Computed values

mBEEF run on Cu2Mg2Si3 in C2/m, monoclinic finished: density of states within about 0.2 eV of the Fermi energy = 0.266 states/eV per atom
PET-OMat-S (machine-learned potential) run on CoNi5Pt2 in I4/mmm, tetragonal finished: lowest q = 0 optical phonon frequency ν_opt (minus sign if imaginary) = 98.00 cm-1
SCAN run on BMg2Pt4 in Cmmm, orthorhombic, 9 GPa finished: density of states within about 0.2 eV of the Fermi energy = 0.285 states/eV per atom
r²SCAN run on O6Sb2Te in Ccce, orthorhombic finished: cell volume per atom = 13.5 Å³/atom
PBE0@PBE run on double perovskite Br6Cs2NaY, under biaxial strain of +1.6% in the (001) plane, other dimensions fixed finished: calculated direct gap E_g,dir = 6.406 eV
r²SCAN run on Cu2Au2Sn in P3m1 finished: calculated density = 12.34 g/cm^3, avg. NN distance r_NN = 2.609 Å, a = 4.324 Å, cell length c = 5.314 Å, first-shell ⟨d⟩ at the Cu site = 2.651 Å
AM05 run on Ca5SnTl4 in P4/mmm, tetragonal finished: density of states within about 0.2 eV of the Fermi energy = 0.522 states/eV per atom
HSE12s+SOC run on ScSi2 in Cmcm, orthorhombic finished: density of states within about 0.2 eV of the Fermi energy = 0.309 states/eV per atom
vdW-DF3-opt2 run on Al6Si5 in R-3c, rhombohedral, 15 GPa finished: calculated energy band gap = 0.35 eV
DFT-LDA run on C6H6BrN in P21/m, monoclinic finished: calculated direct gap E_g,dir = 3.635 eV
MS2 run on BiO6Pb2Ta in P4/mmm, tetragonal, 8 GPa finished: density of states within about 0.2 eV of the Fermi energy = 0.213 states/eV per atom
rVV10 run on HfSSe2TaTe in Pm, monoclinic, under biaxial strain of -1.2% in the (001) plane finished: density of states within about 0.4 eV of the Fermi energy = 0.457 states/eV per atom, E(ε) − E(0) = 2.942 meV per atom, half-trace of the in-plane stress tensor (compression negative) = -1.650 GPa